Relaxed structures from a DFT study of the reaction O3* → O2* + O* on Ir(111) precovered with 2.9 PF3 per nm²

They can include metastable forms and reference structures, such as a clean host or a free molecule. Learned potentials proposed many of the starting structures, and made any amorphous part.

A slab (F9Ir96P3), relaxed in rev-vdW-DF2 with the first 64 atoms held:
108
Lattice="10.9144 0 0 -5.4572 9.4522 0 0 0 27.5" pbc="T T F"
Ir 1.364 0.788 6
Ir 4.093 0.788 6
Ir 6.822 0.788 6
Ir 9.55 0.788 6
Ir 0 3.151 6
Ir 2.729 3.151 6
Ir 5.457 3.151 6
Ir 8.186 3.151 6
Ir -1.364 5.514 6
Ir 1.364 5.514 6
Ir 4.093 5.514 6
Ir 6.822 5.514 6
Ir -2.729 7.877 6
Ir 0 7.877 6
Ir 2.729 7.877 6
Ir 5.457 7.877 6
Ir 0 0 8.228
Ir 2.729 0 8.228
Ir 5.457 0 8.228
Ir 8.186 0 8.228
Ir -1.364 2.363 8.228
Ir 1.364 2.363 8.228
Ir 4.093 2.363 8.228
Ir 6.822 2.363 8.228
Ir -2.729 4.726 8.228
Ir 0 4.726 8.228
Ir 2.729 4.726 8.228
Ir 5.457 4.726 8.228
Ir -4.093 7.089 8.228
Ir -1.364 7.089 8.228
Ir 1.364 7.089 8.228
Ir 4.093 7.089 8.228
Ir 0 1.575 10.456
Ir 2.729 1.575 10.456
Ir 5.457 1.575 10.456
Ir 8.186 1.575 10.456
Ir -1.364 3.938 10.456
Ir 1.364 3.938 10.456
Ir 4.093 3.938 10.456
Ir 6.822 3.938 10.456
Ir -2.729 6.301 10.456
Ir 0 6.301 10.456
Ir 2.729 6.301 10.456
Ir 5.457 6.301 10.456
Ir -4.093 8.665 10.456
Ir -1.364 8.665 10.456
Ir 1.364 8.665 10.456
Ir 4.093 8.665 10.456
Ir 1.364 0.788 12.684
Ir 4.093 0.788 12.684
Ir 6.822 0.788 12.684
Ir 9.55 0.788 12.684
Ir 0 3.151 12.684
Ir 2.729 3.151 12.684
Ir 5.457 3.151 12.684
Ir 8.186 3.151 12.684
Ir -1.364 5.514 12.684
Ir 1.364 5.514 12.684
Ir 4.093 5.514 12.684
Ir 6.822 5.514 12.684
Ir -2.729 7.877 12.684
Ir 0 7.877 12.684
Ir 2.729 7.877 12.684
Ir 5.457 7.877 12.684
Ir 8.192 0.008 14.915
Ir 1.36 2.359 14.898
Ir 4.098 2.356 14.895
Ir 6.838 2.353 14.908
Ir 9.546 2.353 14.915
Ir -2.717 4.725 14.893
Ir 0.002 4.736 14.911
Ir 2.725 4.729 14.887
Ir 5.468 4.727 14.895
Ir -4.083 7.102 14.91
Ir -1.355 7.085 14.908
Ir 1.357 7.085 14.91
Ir 4.095 7.096 14.898
Ir -5.447 9.447 14.909
Ir -2.735 9.437 14.912
Ir 0.006 9.444 14.893
Ir 0.03 1.589 17.07
Ir 2.751 1.59 17.065
Ir 5.446 1.572 17.071
Ir -1.359 3.936 17.067
Ir 1.394 3.919 17.072
Ir 4.101 3.937 17.078
Ir 6.819 3.953 17.067
Ir -2.724 6.272 17.068
Ir 2.763 6.288 17.068
Ir 5.458 6.279 17.068
Ir 4.093 8.636 17.068
Ir -1.34 8.678 17.07
Ir 1.367 8.661 17.066
Ir 8.192 1.573 17.295
Ir 0.014 6.295 17.307
Ir -4.084 8.66 17.297
P 8.19 1.587 19.452
P 0.036 6.291 19.462
P -4.089 8.63 19.453
F 2.07 0.34 20.242
F 7.8 0.277 20.227
F 9.522 1.914 20.218
F 7.246 2.584 20.213
F -0.885 5.281 20.236
F 1.38 5.992 20.216
F -3.426 7.419 20.206
F -0.364 7.6 20.235
F 5.453 8.636 20.221
